Simulation summary

| crystal | space group | case | method | remark | result |
|---|---|---|---|---|---|
| In1 Rh15 Y16 | Fm-3m | dilute In solute | r2SCAN meta-GGA | with the In on Y | solution energy E_sol of the solute -0.69 eV; E_sol(dopant) at the solubility limit 0.23 eV; change in supercell volume induced by a single dopant atom -8.3 Å3; binding energy E_bind between a dopant atom and a vacancy 0.12 eV |
| Y2RhSi2 | C2/m | - | r2SCAN meta-GGA | - | V/N 20 Å3/atom |